Calculated properties

## Hf₃ScN (Pmn2₁)
DFT (r2SCAN) results
density: 10.57 g/cm³
energy above competing phases: 73 meV/atom
cohesive energy: 6.39 eV/atom
states at Fermi level: 0.68 per eV per atom

## Bi₈Ga₁₅ZrP₈ (C2)
r²SCAN+rVV10 results
density: 6.26 g/cm³
energy above competing phases: 148 meV/atom
cohesive energy: 3.31 eV/atom

## gamma-copper(I) chloride
r²SCAN+rVV10 results
density: 4.36 g/cm³
cohesive energy: 3.30 eV/atom
experimental value: density = 4.14 g/cm³ (nantokite, measured specific gravity), cohesive energy = 596 kJ/mol (heats of formation)

## Bi₂PbSr₇O₂ (I4/mmm)
r²SCAN+rVV10 results
density: 5.96 g/cm³
cohesive energy: 4.01 eV/atom

## TbSnGe (Cmcm)
r²SCAN+rVV10 results
density: 8.25 g/cm³
energy above competing phases: -8 meV/atom
states at Fermi level: 0.40 per eV per atom

## Al₃Ga₂O₈ (C2/m)
DFT (PBEsol) results
density: 4.55 g/cm³
energy above competing phases: 90 meV/atom
states at Fermi level: 0.27 per eV per atom

## InHf₄N₂ (Cmcm)
DFT (r2SCAN) results
density: 12.82 g/cm³
energy above competing phases: 117 meV/atom
cohesive energy: 6.47 eV/atom
states at Fermi level: 0.35 per eV per atom

## B2 HfCo (Pm-3m)
DFT (r2SCAN) results
density: 12.39 g/cm³
cohesive energy: 5.96 eV/atom
states at Fermi level: 0.378 per eV per atom

## Pd₅Mn₃ (Cmmm)
DFT (r2SCAN) results
density: 9.73 g/cm³
energy above competing phases: 2 meV/atom
cohesive energy: 4.25 eV/atom
states at Fermi level: 0.29 per eV per atom

## silver antimony selenide (R-3m)
DFT (r2SCAN) results
density: 6.75 g/cm³
energy above competing phases: 31 meV/atom
cohesive energy: 2.83 eV/atom
states at Fermi level: 0.01 per eV per atom
experimental value: density = 6.6 g/cm³ (rhombohedral)

## Cr3Si-type PtMo₃
r²SCAN+rVV10 results
density: 13.05 g/cm³
energy above competing phases: 72 meV/atom
cohesive energy: 6.14 eV/atom
states at Fermi level: 0.92 per eV per atom

## Mo₁₃V₃ (Amm2)
DFT (r2SCAN) results
density: 9.57 g/cm³
energy above competing phases: 4 meV/atom
cohesive energy: 5.52 eV/atom
states at Fermi level: 0.52 per eV per atom

## Sn₄Ac₂Sr₃ (P2₁/c)
r²SCAN+rVV10 results
density: 6.20 g/cm³
energy above competing phases: -34 meV/atom
cohesive energy: 3.91 eV/atom

## La2ZrO5 (Pnma)
DFT (r2SCAN) results
density: 5.95 g/cm³
energy above competing phases: 20 meV/atom
cohesive energy: 7.21 eV/atom

## BeK₂GeTe₄ (I-42m)
r²SCAN+rVV10 results
density: 4.60 g/cm³
energy above competing phases: 13 meV/atom
cohesive energy: 3.15 eV/atom

## RhCoY₃ (P2₁/m)
DFT (r2SCAN) results
density: 6.13 g/cm³
energy above competing phases: 40 meV/atom
cohesive energy: 4.91 eV/atom
states at Fermi level: 0.68 per eV per atom